DFT results

Crystal, Case, Method, Remark, Result
polar Pca2₁ phase of ZrO2 with 6.25 cat.% Ca and 12.5 cat.% Nb, "stress-free cell, one SQS of composition Zr26Nb4Ca2O64, uniform +P to -P reversal, polar ↔ spacer layers", HSE06 on r2SCAN+rVV10 geometries, -, computed Eg (at the transition state) 4.5 eV
"barium and tungsten co-doped tetragonal-phase HfO2 (P42/nmc), at 3.12% and 3.12% of cation sites, respectively", "fully relaxed Hf30BaWO64 supercell, one special quasi-random structure", GGA-PBEsol, "not checked against measurements; the tetragonal cell is distorted, and is tetragonal only on average", computed Eg (counting any defect levels) 2.9 eV
Ba-substituted polar orthorhombic Hf0.5Zr0.5O2 with Ba on 6.25% of cation sites and 3.12% of the O sites vacant to compensate it, "in-plane lattice fixed to the polar phase's (001) plane at +2% biaxial strain, most stable orientation of this phase, one Hf15Zr15Ba2O62 special quasirandom structure", r²SCAN, not checked against measurements, computed Eg (counting any defect levels) 4.2 eV
"perovskite-type BaZrO3 with 2 Nd and 1 vacancy, both on the Ba sublattice, per 8 formula units", "lowest-energy configuration found, zero stress, space group Pmm2", HSE06 on r2SCAN+rVV10 geometries, not checked against measurements; 4f levels left out, computed Eg 5.1 eV
layered hexagonal (held flat) ZnO with Na on 8.33% of the cation sites and Al on 8.33% of the cation sites, "stress-free, one quasi-random Zn40Na4Al4O48 cell", HSE06 on r2SCAN+rVV10 geometries, this method missed its lab check, computed Eg (counting any defect levels) 2.6 eV
Sc-doped antipolar orthorhombic Pbca ZrO2 with 12.5% Sc on the cation sites and 3.12% charge-compensating O vacancies on the O sites, "in-plane lattice fixed to the polar phase's (111) plane at +2% biaxial strain, most stable orientation of this phase, one Zr28Sc4O62 special quasirandom structure", HSE06 on r2SCAN+rVV10 geometries, not checked against measurements, computed Eg (counting any defect levels) 5.2 eV
Y-doped tetragonal (P42/nmc) Hf0.25Zr0.75O2 with Y on 12.5% of cation sites and compensating vacancies on 3.12% of O sites, "fully relaxed Zr21Hf7Y4O62 supercell, one special quasi-random structure", HSE06 on r2SCAN+rVV10 geometries, not checked against measurements, computed Eg (counting any defect levels) 5.6 eV
"calcium and tantalum co-doped tetragonal-phase ZrO2 (P42/nmc), at 6.25% and 12.5% of cation sites, respectively", "fully relaxed Zr26Ta4Ca2O64 supercell, one special quasi-random structure", GGA-PBEsol, not checked against measurements, computed Eg (counting any defect levels) 3.6 eV
"La- and H-doped o-HfO2 (Pca2₁), La on 3.12% of cation sites and H on 1.56% of anion sites", "stress-free cell, one SQS of composition Hf31LaO63H, uniform +P to -P reversal, polar ↔ spacer layers", HSE06 on r2SCAN+rVV10 geometries, another path to the same state is lower, computed Eg (at the transition state) 6.2 eV
"AbC/BcA-stacked HfSSe over SnS2 (S, Hf and Se planes from the bottom up)", "stacking notation starts at the bottom, capitals mark anions, common in-plane lattice imposed on the layers", HSE06 on r2SCAN+rVV10 geometries, not checked against measurements, computed Eg 1.3 eV
"ZrSSe on GaSe with the S plane at the interface (S-Zr-Se upward), AbbA CaB stacking", "stacking notation starts at the bottom, capitals mark anions, common in-plane lattice imposed on the layers", rev-vdW-DF2, not checked against measurements, computed Eg 0.6 eV
"bilayer CdCl2 (antiparallel, AbC AcB stacking)", "stacking notation starts at the bottom, capitals mark anions", HSE06 on r2SCAN+rVV10 geometries, not checked against measurements, computed Eg 5.2 eV